First-principles data

compound & space group & system & experiment & theory & remark & electron effective mass [m_e] \\
\hline
GeSb2S2Te2 & R3m & - & - & rev-vdW-DF2 & - & 0.18 \\
cinnabar mercury telluride & - & - & HgTe (zincblende, F-43m): electron mass 0.028 m_e & GGA-PBEsol & doubtful & 0.28 \\
Cd2AsI & - & two-dimensional (2D) nanosheet & - & GGA-PBE & doubtful: the gap is so narrow that the bands may be inverted & 0.04 \\
PZT 50/50 & Amm2 & - & - & PBE+U & doubtful & 0.36 \\